First-principles data

clean InP(110), reaction CBr4(g) → CBr3* + Br* (dissociative adsorption; CBr3 goes to the P atom and Br to the In atom) at two top atoms that surface each other across a trough (bare In and bare P), 1.47 nm² cell | transition-state theory on r2SCAN+rVV10 (remark: this method missed its lab check on barriers) | log10(rate/s⁻¹) per free site from the gas at 1 Torr, 400 °C 3.5 | log10(rate/s⁻¹) per free site from the gas at 1 Torr, 550 °C 3.3 | log10(rate/s⁻¹) per free site from the gas at 1 Torr, 700 °C 3.3 | log10 of the rate coefficient in s⁻¹ for crossing the barrier out of the adsorbed state at 400 °C 9.9 | log10 of the rate coefficient in s⁻¹ for crossing the barrier out of the adsorbed state at 550 °C 10.6 | log10 of the rate coefficient in s⁻¹ for crossing the barrier out of the adsorbed state at 700 °C 11.1
gaseous InOCl, name: chlorooxoindium | ωB97X-D3(BJ) | Hirshfeld charge on In 0.72 e | Hirshfeld charge on O -0.52 e | Hirshfeld charge on Cl -0.20 e
entrance-channel complex of MoCl5(g) + Si(O)(OSiH3)2(g) → Mo(OSiCl(OSiH3)2)Cl4(g), doublet; second reactant: a molecular model of a silanone, which is an Si=O; surface modeled: silica | PW6B95-D3(BJ)//ωB97X-D3(BJ) (remark: not checked against measurements) | ΔH(298 K) relative to separated reactants -58.8 kJ/mol
HfO2, polar orthorhombic phase (Pca21), (111) film at -3% biaxial strain | r2SCAN+rVV10 | mass density ρ 10.946 g/cm3 | effective IR-active phonon frequency 330 cm^-1
aqueous conversion of [Co(C3H4N2)(OH)(H2O)4]⁺ (octahedral, quartet, ligand bound by 1 ring N, protonated at ring N) to [Co(C3H4N2)(OH)(H2O)3]⁺ (trigonal bipyramidal, quartet, ligand bound by 1 ring N, protonated at ring N), balanced by liquid water; ligand, in any protonation state: imidazole | r2SCAN-D4/SMD//B3LYP-D4 with no outer waters (remark: not checked against measurements) | ΔG⦵ at 25 °C 3.8 kJ/mol
V_OH defect (one H inside an O vacancy) in a-In-Ga-Zn-O with In:Ga:Zn = 5:1:6, charge -1, with H bonded to Zn at 1.60 Å, In at 1.96 Å, and 2.53 Å from the nearest O | DFT-r2SCAN (remark: a learned potential made the glass; this method's wavenumbers just missed their lab check) | highest hydrogen mode frequency, harmonic 1740 cm^-1 | Bader net charge on hydrogen -0.42 e
Σ25 (430)[001] symmetric tilt grain boundary in diamond-cubic Si | DFT-PBEsol (remark: not checked against measurements; may depend on the cell's size) | GBE (grain boundary energy) 0.576 J/m^2
the reaction HMe-amd* → Me-amd* + H* on Ru/Si-terminated CsCl-type RuSi(110), HMe-amd: N,N'-dimethylacetamidine, Me-amd: N,N'-dimethylacetamidinate | RPBE//rev-vdW-DF2 | E_TS − E_IS, with the adsorbed reactant as initial state 0.84 eV | transition-state energy relative to the gas-phase reactant 0.68 eV
shorted MIM capacitor with a wurtzite Al0.67Sc0.33N(0001) dielectric and W(110) electrodes, 6 cation planes thick, ordered alloy with zigzag chains of the rarer cation, bcc W strained to fit the film, abrupt single-domain model | RPBE on r2SCAN+rVV10 geometries (remark: the same calculation in HSE06 missed its lab check; the film is so thin that its interfaces distort its middle) | φ_Bn at the interface where P points from the electrode into the film 0.75 eV | n-type SBH (polarization into the interface) 1.34 eV | E_F − E_V at the interface that the polarisation points away from 2.21 eV | Φ_p (P pointing toward the interface) 1.63 eV
amorphous SiO2 surface with an F coverage of 4.1 nm⁻², ligand transfer F* + Hhfac → hfac* + HF, which hands hfac to a top Si atom (originally bonded to 3 O and 1 F), 1.45 nm² cell | transition-state theory on r2SCAN+rVV10 (remark: this method missed its lab check on barriers; a lower path may exist; one patch of a glass that a learned potential made) | log10(rate/s⁻¹) per free site, from the gas at 1 Torr and 150 °C -10.9 | log10(rate/s⁻¹) per free site, from the gas at 1 Torr and 250 °C -9.0 | log10(rate/s⁻¹) per free site, from the gas at 1 Torr and 350 °C -7.6 | log10 of the unimolecular rate constant in s⁻¹ at 150 °C, adsorbed state to transition state -5.5 | log10 of the unimolecular rate constant in s⁻¹ at 250 °C, adsorbed state to transition state -2.2 | log10 of the unimolecular rate constant in s⁻¹ at 350 °C, adsorbed state to transition state 0.0
unsupported (110) slab of rutile TiO2 (space group P42/mnm) containing 3 cation layers, bare | one-shot HSE06 on r2SCAN+rVV10 orbitals and geometries (remark: not checked against measurements; the k-mesh can miss a band edge) | ionisation energy (mean of both faces) 8.40 eV
elementary step SiCH3* + H* → CH4* + Si* on TaSi2(10-12) with Si termination | optB88-vdW//rev-vdW-DF2 (remark: the same calculation in rev-vdW-DF2 missed its lab check) | barrier height from the separately adsorbed reactants 2.28 eV
β-Si3N4(0001) with 6.0 NH2 and 6.0 NH per nm², loss peak (mostly the scissor of NH2 bonded to Si) in the infrared difference spectrum (after less before, reacting groups only, field normal to the surface, 20 cm-1 line width) of the step N-H* + MoF6 → N-MoF5* + HF, 1.5 nm² cell | r2SCAN+rVV10 (remark: such values missed their lab check in r2SCAN+rVV10; the product may have lower forms) | harmonic vibrational wavenumber ν̃ 1537 cm^-1
fluorite calcium fluoride, P-on-F substitution | r2SCAN with HSE06 band edges | q_min (lowest stable charge state) -2 e
InSb in F-43m, coherent twin boundary on (111), a rotation twin | LDA on r2SCAN geometries | −eΔφ across the fault, going toward the cation face (φ = electrostatic potential) -0.003 eV
zb-Al0.67Sc0.33N supercell with Be substituted at 18.8% of the cation positions and 6.25% of the N positions emptied to compensate, stress-free, one quasi-random Al23Sc16Be9N45 cell | r2SCAN+rVV10 | average volume per cation 22.55 Å³